compound; symmetry; system; theory; remark; E_vac − E_CBM [eV]
ordered Sc₀.₇₅Al₀.₂₅N (112̄0); R3̄m; thickness t = 6.3 Å; SCAN; -; 2.35
InGaSSe; R3m; free-standing 2D crystal, 3 monolayers; PBEsol+D3(BJ); doubtful; 4.46
WMoTeSe₃; -; free-standing 2D crystal; HSE06@PBE; -; 3.24
B₃NP₂ (100); Imm2; thickness t = 6.0 Å; vdW-DF-cx; -; 4.68
ordered GaTe₀.₂₅Se₀.₇₅; P2/m; free-standing 2D crystal, 1L; PBE+rVV10L; doubtful; 3.85
vacancy-ordered double perovskite Cs2TeCl6; Fm-3m; (111) surface, 18.7 Å film; DFT (r2SCAN); -; 3.27
SnSSe; P3m1; sheet, 1 layer; revTPSS; doubtful; 5.07
GeSb2Te4; R3m; sheet, 2 layers; DFT (r2SCAN); doubtful; 4.14